Calculated properties

According to DFT-PBEsol, KGaSnS4 [I-4] (+1.5% biaxial (001) strain at constant perpendicular cell length) has an energy relative to the unstrained cell of 2.030 meV/atom and a mean in-plane stress, positive in tension of 0.757 GPa.